crystal & case & functional & remark & result \\
\hline
NH$_3$ on Si-CH$_3$-terminated α-cristobalite SiO$_2$(101) (4.9 Si-CH$_3$ per nm²) & coverage 0.61 per nm², intact & CCSD(T)-corrected RPA+rSE//r2SCAN+rVV10 & not checked against measurements & electronic adsorption energy ΔE$_{ads}$, exothermic negative -0.22 eV \\
low-density non-crystalline InGaZnO$_4$ (mass density 5.53 g/cm³) & In atom (bonded to 6 O at 2.08 to 2.60 Å), defect-free, quenched sample 3 & LAK on r2SCAN geometries & such values missed their lab check, which had only other elements; a learned potential made the glass & C_Q(¹¹⁵In) 143 MHz \\